Si(111) with a full monolayer of H in on-top sites, gain peak (mostly the antisymmetric deformation of CH3 bonded to Si) in the infrared difference spectrum (after less before, reacting groups only, field normal to the surface, 20 cm-1 line width) of the step Si-H* + SiMe3(NMe2) → Si-SiMe3* + HNMe2, cell covering 1.2 square nanometres by r2SCAN+rVV10 (remark: the product may have lower forms) -> harmonic normal-mode frequency 1452 cm⁻¹
hydroxylated (101) face of α-cristobalite SiO2 with 4.9 OH nm⁻² present as single silanols, band of the C-H stretch of CH bonded to two C and Hf (5 modes per cell) at the reacting site before the step O-Hf(C5H5)(NMe2)2* → O-HfH(C5H5)(NMe2)* + MeN=CH2 (earlier: HfCp(NMe2)3 binds at O-H and loses NMe2 as HNMe2), cell covering 1.6 square nanometres by DFT-PBEsol (remark: such values missed their lab check in r2SCAN+rVV10) -> mean harmonic wavenumber weighted by IR intensity 3145 cm⁻¹